Crystal; System; Theory; Remark; Result
layered hexagonal (held flat) GaN with Zn on 33.3% of the cation sites and Ta on 16.7% of the cation sites; stress-free, one quasi-random Ga24Zn16Ta8N48 cell; LDA; not checked against measurements; "lattice constant a 3.349 Å; lattice constant c 4.645 Å"
B4-type GaN with 33.3% of its cation sites occupied by Sc, columnar dopant ordering along the c axis; no external stress, supercell composition Ga₃₂Sc₁₆N₄₈; r2SCAN+rVV10; -; "lattice constant a 3.299 Å; lattice constant c 5.192 Å"
zinc-blende-type AlN alloyed with Lu at a cation fraction of 16.7%; σ = 0, single SQS configuration, Al₄₀Lu₈N₄₈; PBEsol; not checked against measurements; lattice constant a 4.493 Å
Ga-doped rocksalt Al₀.₇₅Sc₀.₂₅N with 8.33% of the cation sites substituted; σ = 0, single SQS configuration, Al₃₂Sc₁₂Ga₄N₄₈; PBEsol; -; lattice constant a 4.186 Å
polar orthorhombic ZrO₂ (space group Pca2₁); unstrained; PBEsol; -; "lattice constant a 5.257 Å; lattice constant b 5.051 Å; lattice constant c 5.071 Å"
lanthanum-doped wurtzite AlN (8.33% of cation sites); film orientation (0001), +2% biaxial strain, Al₄₄La₄N₄₈ simulation cell, one quasi-random structure; r2SCAN; not checked against measurements; "lattice constant a 3.248 Å; lattice constant c 5.016 Å"
vacancy-compensated Mg-doped zinc-blende Al₀.₇₅Sc₀.₂₅N (6.25% of cation sites substituted, 2.08% of N sites vacant); σ = 0, single SQS configuration, Al₃₃Sc₁₂Mg₃N₄₇; r2SCAN+rVV10; not checked against measurements; lattice constant a 4.509 Å
rock salt GaN with Hf on 12.5% of the cation sites and compensating vacancies on 4.17% of the cation sites; stress-free, one quasi-random Ga40Hf6N48 cell; PBEsol; not checked against measurements; lattice constant a 4.281 Å
perovskite BaTiO3; (110) film clamped to the lattice of SrRuO3, space group Amm2, pseudocubic axes a ≤ b; LDA; not checked against measurements; "lattice constant a 3.934 Å; lattice constant b 3.934 Å; lattice constant c 3.864 Å; volume per formula unit 59.77 Å³; mean bond angle at the anions that join octahedra 174.9 degrees; largest deviation of a cell angle from 90° 2.0 degrees"
polar orthorhombic (Pca21) Hf0.5Zr0.5O2 with C on 12.5% of the cation sites; stress-free, one quasi-random Hf14Zr14C4O64 cell; r2SCAN+rVV10; not checked against measurements; "lattice constant a 5.266 Å; lattice constant b 5.030 Å; lattice constant c 5.080 Å"
wurtzite ZnO with Na on 16.7% of the cation sites and Ga on 16.7% of the cation sites; stress-free, one quasi-random Zn32Na8Ga8O48 cell; PBEsol; not checked against measurements; "lattice constant a 3.281 Å; lattice constant c 5.250 Å"
Li/Ga co-doped zinc-blende ZnO (8.33% Li and 8.33% Ga, as fractions of cation sites); σ = 0, single SQS configuration, Zn₄₀Li₄Ga₄O₄₈; PBEsol; not checked against measurements; lattice constant a 4.530 Å
rs-GaN with 18.8% Ge and 6.25% charge-compensating vacancies on the cation sites; σ = 0, single SQS configuration, Ga₃₆Ge₉N₄₈; r2SCAN; not checked against measurements; lattice constant a 4.210 Å
Al₀.₈₃Sc₀.₁₇N in the flat-layer P6_3/mmc-type hexagonal structure (planarity imposed), 8.33% of cation sites occupied by In; σ = 0, single SQS configuration, Al₃₆Sc₈In₄N₄₈; r2SCAN+rVV10; not checked against measurements; "lattice constant a 3.394 Å; lattice constant c 4.293 Å"
polar orthorhombic Hf₀.₅Zr₀.₅O₂ (space group Pca2₁); film orientation (101), -1% biaxial strain, Hf₁₆Zr₁₆O₆₄ simulation cell, one quasi-random structure; r2SCAN; not checked against measurements; "lattice constant a 5.264 Å; lattice constant b 5.000 Å; lattice constant c 5.075 Å"
rutile-type TiO₂; (111) film coherently strained to WO₂, space group C2/c, ideal rutile axes with a ≤ b; LDA; not checked against measurements; "lattice constant a 4.716 Å; lattice constant b 4.716 Å; lattice constant c 2.895 Å; volume per formula unit 32.11 Å³; largest deviation of a cell angle from 90° 3.5 degrees"
anatase polymorph of TiO₂; I41/amd film, (001) orientation, biaxial strain of +1%, a ≤ b along the ideal anatase axes; r2SCAN+rVV10; not checked against measurements; "lattice constant a 3.813 Å; lattice constant b 3.813 Å; lattice constant c 9.394 Å; volume per formula unit 34.14 Å³"
zinc-blende-type ZnO alloyed with Cd at a cation fraction of 50%; σ = 0, single SQS configuration, Zn₂₄Cd₂₄O₄₈; r2SCAN; not checked against measurements; lattice constant a 4.801 Å
zinc-blende-type Ga₀.₇₅Sc₀.₂₅N alloyed with La at a cation fraction of 12.5%; σ = 0, single SQS configuration, Ga₃₀Sc₁₂La₆N₄₈; LDA; not checked against measurements; lattice constant a 4.663 Å
rutile TiO₂ supercell (8 formula units) containing 1 oxygen vacancy and 2 Al substituting for Ti; one SQS supercell relaxed to zero stress, Cm symmetry, parent rutile axes, a ≤ b; PBEsol; not checked against measurements; "lattice constant a 4.568 Å; lattice constant b 4.568 Å; lattice constant c 2.936 Å; volume per formula unit 30.60 Å³; largest deviation of a cell angle from 90° 2.3 degrees"
vacancy-compensated Al-doped Pca2₁ HfO₂, Al on 6.25% of cation sites and vacancies on 1.56% of O sites; film orientation (001), -2% biaxial strain, Hf₃₀Al₂O₆₃ simulation cell, one quasi-random structure; PBEsol; not checked against measurements; "lattice constant a 5.114 Å; lattice constant b 4.898 Å; lattice constant c 5.095 Å"
polar orthorhombic Hf₀.₅Zr₀.₅O₂ (space group 29) with a cation-site Ge fraction of 6.25%; film orientation (111), 0% biaxial strain, Hf₁₅Zr₁₅Ge₂O₆₄ simulation cell, one quasi-random structure; r2SCAN+rVV10; not checked against measurements; "lattice constant a 5.285 Å; lattice constant b 5.010 Å; lattice constant c 5.044 Å"
AlN in the flat-layer P6_3/mmc-type hexagonal structure (planarity imposed), 4.17% of cation sites occupied by La; σ = 0, single SQS configuration, Al₄₆La₂N₄₈; PBEsol; not checked against measurements; "lattice constant a 3.339 Å; lattice constant c 4.242 Å"
(Zn, Si)-codoped w-AlN with Zn on 16.7% and Si on 16.7% of cation sites; σ = 0, single SQS configuration, Al₃₂Zn₈Si₈N₄₈; PBEsol; not checked against measurements; "lattice constant a 3.105 Å; lattice constant c 5.008 Å"